Simulation summary

abstraction reaction GaF3 + GeH3 → GaF2 + GeH3F in the gas phase | ωB97X-D3(BJ) | activation entropy at 298 K and 1 bar relative to the separated reactants on the doublet surface -139.4 J/(mol K) | zero-point vibrational energy contribution to the enthalpy of activation from separated reactants along the doublet path 7.1 kJ/mol
gas-phase conversion of Ta(CH3O)2Cl3 to Ta(CH3O)3Cl2 via protonolysis by CH3OH with release of HCl | ωB97X-D3(BJ) | singlet TS entropy relative to isolated reactants (T = 298 K, p = 1 bar) -160.5 J/(mol K) | ΔZPE‡ (singlet, relative to separated reactants) -7.8 kJ/mol
gas-phase protolysis Mo(CH2CHCH2)Cp(CO)2 + (CH3)2NNH2 → Mo(CH3N(CH3)NH)Cp(CO)2 + CH3CHCH2 | ωB97X-D3(BJ) | singlet TS entropy relative to isolated reactants (T = 298 K, p = 1 bar) -180.9 J/(mol K) | ΔZPE‡ (singlet, relative to separated reactants) -10.2 kJ/mol
gas-phase oxidative-addition pathway from Mo(CH2CHCHCH2)2 + NH3 to MoH(CH2CHCHCH2)2(NH2) | ωB97X-D3(BJ) | singlet TS entropy relative to isolated reactants (T = 298 K, p = 1 bar) -181.1 J/(mol K) | ΔZPE‡ (singlet, relative to separated reactants) 7.3 kJ/mol
gas-phase ligand exchange InF3 + Si(CH3)3(N(CH3)2) → In(N(CH3)2)F2 + SiF(CH3)3 | ωB97X-D3(BJ) | singlet TS entropy relative to isolated reactants (T = 298 K, p = 1 bar) -205.6 J/(mol K) | ΔZPE‡ (singlet, relative to separated reactants) 9.3 kJ/mol
gas-phase abstraction Co(EtCp)2 + CH3 → Co(cyclo[C(CHCH3)CHCHCHCH])(EtCp) + CH4 | ωB97X-D3(BJ) | entropy of activation at 298 K and 1 bar relative to the separated reactants on the triplet path -127.1 J/(mol K) | vibrational zero-point energy of the triplet transition state relative to that of the isolated reactants -4.1 kJ/mol
gas-phase conversion of WO2ClI to WO2I2 via protonolysis by HI with release of HCl | ωB97X-D3(BJ) | singlet TS entropy relative to isolated reactants (T = 298 K, p = 1 bar) -152.0 J/(mol K) | ΔZPE‡ (singlet, relative to separated reactants) -2.2 kJ/mol
gas-phase oxidative-addition pathway from PtCl2(CO) + HF to PtHCl2F(CO) | ωB97X-D3(BJ) | singlet TS entropy relative to isolated reactants (T = 298 K, p = 1 bar) -139.5 J/(mol K) | ΔZPE‡ (singlet, relative to separated reactants) -2.5 kJ/mol